DFT results

When the point defect Sr_Y in YPtPdIn [P63mc] (1 in 8) is calculated with HSE06, the substitution energy is 1.4 eV.
We ran HISS on an AgAl(100) slab [P4/mmm] (12.8 Å film) and found that its computed band gap is 0.0 eV.
We ran LDA on SnTeS [P42mc] (remark: doubtful: it relaxed to a cell whose proportions differ from the given one's by over 8%) and found that its volume is 28 Å³/atom.
We ran r²SCAN on La3Pt4Ge2Si2 [Immm] and found that its lattice constant a is 4.276 Å, its lattice constant b is 4.324 Å and its lattice constant c is 24.78 Å.
When the point defect Co_Si in modified spinel Zn2SiO4 (1 in 4) is calculated with HSE06, the computed gap between filled and empty levels is 1.648 eV, the net spin moment of the cell is 5 μB and the largest spin moment on one atom is 3.181 μB.
When V substituting for Si in Cu2HgSiS2Se2 [C2] (1 in 4) is calculated with HISS, the computed widest gap near the Fermi level is 1.596 eV, the computed gap between filled and empty levels is 1.596 eV, the net spin moment of the cell is 1 μB and the largest spin moment on one atom is 1.168 μB.
When a Mg4Ga2N(110) slab [I41/amd] (7.5 Å film) is calculated with PBEsol, the work function is 3.7 eV.
We ran r²SCAN on a neutral F vacancy (site 1 of 4) in TlInTiF6 [Cm] (36-atom cell) and found that its net spin moment of the cell is 1 μB and its largest spin moment on one atom is 0.535 μB.